Simulation summary

1. dissociation of adsorbed SiH<sub>3</sub>N(CH<sub>3</sub>)<sub>2</sub> into adsorbed SiH<sub>2</sub>N(CH<sub>3</sub>)<sub>2</sub> and H on the Mo-covered, Si-terminated Mo<sub>3</sub>Si(110) surface (17.7 Mo nm⁻²), 1.35 nm² cell: optB88-vdW//rev-vdW-DF2 (remark: the same calculation in rev-vdW-DF2 missed its lab check on clean surfaces' barriers; it may split as it lands; the saddle is mainly another motion than the bond's breaking) activation energy (E<sub>a</sub>) relative to the adsorbed reactant state 0.41 eV
2. reaction Cu(acac)2* → Cu(CH3C(O)CHC(CH2)O)(acac)* + H* on Al-terminated θ-CuAl2(001) precovered with 16.4 H per nm², 1.83 nm² cell, acac: acetylacetonate: rev-vdW-DF2 (remark: this method missed its lab check on clean surfaces' barriers; the surface itself rearranges; the layer rearranges into a higher form than its reference, and a lower one may exist; the barrier may be too high, as the path starts above the reactants' lowest state; may include a further rebuilding of the surface) activation energy (E<sub>a</sub>) relative to the adsorbed reactant state 1.81 eV